First-principles data

Ag2CdSnS4 [I-42m], V on Sn's site, in the growth that favours it most | r2SCAN+rVV10 with HSE06 band edges | energy of formation for net charge +1 with the electron chemical potential at the VBM: 0.21 eV | energy of formation for net charge 0 with the electron chemical potential at the VBM: 0.80 eV | energy of formation for net charge -1 with the electron chemical potential at the VBM: 2.09 eV
Y2CoRu3 [R-3m], (01-12) surface, ending in CoRu over Y and, on the other side, ending in Y over 2 Ru | r²SCAN | averaged surface energy E_surf: 1.98 J/m2 | tensile surface stress averaged over both faces and all in-plane directions: 2.7 N/m
Ag2MgGeS4 [I-4], N_{S} defect | HSE06 | (1-/0) CTL above the VBM: 0.77 eV | (1-/0) CTL below the CBM: 1.65 eV
EuCuTeF [P4/nmm], (1 0 0) surface plane, EuCuTeF-terminated, with EuCuTeF beneath, from the bulk band edges | HSE06 | ionisation energy: 3.91 eV
Ca2CrTaO6 [P21/c], (1 0 -1) surface plane, terminated by 2 O, with O beneath | r2SCAN+U | position of filled surface states above the valence band edge: 0.44 eV | energy separation of unfilled surface states below the conduction-band bottom: 0.49 eV | isotropic surface stress f (tensile positive): 2.0 N/m
ScAlN2 [Pmc21], (0 1 0) surface plane, ScN-terminated, with Al beneath | r²SCAN | E_surf: 1.84 J/m2
Mn5Si [Cmmm], (1 1 0) surface plane, Mn-terminated, with Mn and Si beneath | r²SCAN | work function φ: 3.65 eV
AlSiP3 [Pnma], (0 0 1) surface plane, terminated by 2 P, with P beneath | r²SCAN | E_surf: 0.76 J/m2
Ta2Co2AlSb [I-42d], (1 0 1) surface plane, Co-terminated, with TaSb, Co and TaAl beneath, from the bulk band edges | HSE06 | ionisation energy: 4.75 eV
double perovskite Sr2YIrO6 [P21/c], (0 1 0) surface plane, O-terminated, with O and Sr beneath | r²SCAN | isotropic surface stress f (tensile positive): -0.3 N/m
RbPrTe4 [P4/nbm], (0 0 1) surface plane, terminated by a half-occupied layer of Rb, with 2 Te beneath, from the bulk band edges | r2SCAN+rVV10 (remark: The ionisation energy lies outside the usual range, so it may be wrong; 4f levels left out) | EA: 1.11 eV
MnGaAl [P42/mmc], (1 0 0) surface plane, terminated by a half-occupied layer of GaAl, with Mn2GaAl beneath | r²SCAN | work function φ: 4.50 eV
LaNi4Sn [Cmmm], (1 1 0) surface plane, LaNi-terminated, with Ni beneath | r²SCAN | work function φ: 3.08 eV
Zr4O [R-3], (0001) surface plane, terminated by 3 Zr, with O, 3 Zr and O beneath | r²SCAN | isotropic surface stress f (tensile positive): 1.3 N/m
Mg5Pd2 [P63/mmc], dilute Ge solute | r²SCAN (remark: it replaces Pd; with a chemical potential of -1.46 eV for the replaced atom) | dissolution energy from the elemental solute: -0.83 eV
Sr2ScAlSe5 [Cmc21], (1 0 0) surface plane, Sr2ScAlSe5-terminated, with Sr2ScAlSe5 beneath, from the bulk band edges | HSE06 | ionisation energy: 5.46 eV
zinc-blende mercury telluride | r2SCAN+rVV10 | DOS at the Fermi level (SOC included): 0.00 per eV per atom
Ba5Ru2O10 [P63/mmc], (10-10) surface, ending in half a plane of Ba4O2 over 2 O | r²SCAN | position of filled surface states above the valence band edge: 0.25 eV | energy separation of unfilled surface states below the conduction-band bottom: 0.35 eV | isotropic surface stress f (tensile positive): 1.1 N/m
La3NiAlS7 [P63], (11-20) surface, ending in La over La, from the bulk band edges | HSE06 | EA: 1.73 eV
Ca3SbBO3 [P63/mmc], Vac_{B} defect, defect formation energy minimized over growth conditions | r2SCAN with HSE06 band edges (remark: further charges may be stable) | energy of formation for net charge +1 with the electron chemical potential at the VBM: 8.65 eV | energy of formation for net charge -1 with the electron chemical potential at the VBM: 8.25 eV | energy of formation for net charge -2 with the electron chemical potential at the VBM: 8.79 eV | energy of formation for net charge -3 with the electron chemical potential at the VBM: 9.79 eV
L21 Pd2ZrAl, (1 1 0) surface plane, Pd2ZrAl-terminated, with Pd2ZrAl beneath | r²SCAN | work function φ: 3.89 eV
α-ferric oxide [R-3c], oxygen vacancy migration, ion charge: -2, path: the easiest | HSE06 on a learned potential's paths | migration barrier: 1.36 eV
Zr0.5Hf1.5Si [I4/mcm], random alloy | r²SCAN | volume: 18.8 Å³/atom
KAuO2 [Pmmm], (001) surface, ending in half a plane of K over O | r²SCAN | outward relaxation of surface K atoms relative to the slab center: -0.41 Å